According to PBEsol, Ag₄Au₃PdSc₄ [Imm2, no. 44] has a speed of sound (longitudinal, polycrystalline) of 4.277 km/s, an isotropic aggregate V_S of 2.198 km/s and a θ_D from the mean sound velocity of 281.2 K. According to PBEsol, ordered Rb₀.₅Cs₀.₅ZnAs₀.₇₅P₀.₂₅ [Cm, no. 8] has a speed of sound (longitudinal, polycrystalline) of 3.770 km/s, an isotropic aggregate V_S of 2.253 km/s and a θ_D from the mean sound velocity of 243.9 K. According to PBEsol, N₆Ti₂Zn₃Zr [P31m, no. 157] has a speed of sound (longitudinal, polycrystalline) of 6.861 km/s, an isotropic aggregate V_S of 3.195 km/s and a θ_D from the mean sound velocity of 481.9 K. At the BLYP level, BrK₂O₆Y [Fm3̄m, no. 225] shows a speed of sound (longitudinal, polycrystalline) of 6.795 km/s, an isotropic aggregate V_S of 4.063 km/s and a θ_D from the mean sound velocity of 556.3 K.